Relaxed structures from a DFT study of one W atom on free-standing monolayer 1H-WS2 with a vacancy of one W and all its six S neighbours

They can include metastable forms and reference structures, such as a clean host or a free molecule. Learned potentials proposed many of the starting structures, and made any amorphous part.

A slab (S48W26), relaxed in r2SCAN+rVV10:
74
Lattice="14.2655 8.2362 0 -14.2655 8.2362 0 0 0 17" pbc="T T F"
S -1.577 4.501 6.909
S -4.778 4.573 6.905
S -9.59 7.327 6.942
S 9.578 7.348 6.909
S 11.206 10.001 6.938
S 7.915 10.085 6.905
S 6.318 12.823 6.947
S 3.124 12.875 6.942
S 2.855 1.674 7.011
S 1.471 4.49 6.963
S 4.661 4.531 6.984
S 7.89 4.604 6.979
S -3.192 7.347 6.961
S -0.044 7.335 6.979
S 3.1 7.311 6.98
S 6.305 7.324 6.961
S -6.378 7.354 6.96
S -8.029 10.091 6.982
S -4.783 10.129 6.98
S 1.51 10.141 6.982
S 4.706 10.08 6.96
S -1.595 10.168 6.984
S -3.155 12.951 6.963
S -0.024 13.161 7.011
W 9.529 10.969 8.411
W -1.478 2.724 8.456
W 1.246 2.742 8.513
W 4.601 2.698 8.528
W -6.354 5.497 8.503
W -3.191 5.452 8.484
W -0.069 5.462 8.532
W 3.074 5.453 8.533
W 6.28 5.493 8.527
W 9.5 5.562 8.532
W -11.182 8.038 8.512
W -7.986 8.249 8.523
W 4.712 8.244 8.521
W 11.165 8.151 8.456
W -4.785 8.267 8.521
W -1.619 8.284 8.527
W 1.528 8.271 8.535
W 7.947 8.271 8.484
W -6.401 11.011 8.535
W 3.127 11.025 8.523
W 6.326 10.987 8.503
W -3.186 11.081 8.533
W -0.038 11.136 8.528
W 4.728 13.741 8.517
W 1.712 13.898 8.512
W -1.753 14.02 8.513
S 13.541 8.652 8.769
S 2.842 1.677 10.035
S -4.743 4.507 10.025
S 7.989 10.088 10.025
S -0.033 13.17 10.035
S -1.651 4.409 10.061
S 1.461 4.48 10.093
S 4.663 4.533 10.077
S 7.885 4.618 10.09
S -9.598 7.326 10.095
S -6.374 7.333 10.072
S -3.199 7.308 10.06
S -0.058 7.332 10.09
S 3.112 7.315 10.082
S 6.335 7.35 10.06
S 9.62 7.459 10.061
S -8.033 10.082 10.076
S -4.781 10.117 10.082
S 1.516 10.149 10.076
S 4.727 10.087 10.072
S -1.596 10.165 10.077
S 6.333 12.814 10.069
S 3.12 12.883 10.095
S -3.15 12.965 10.093
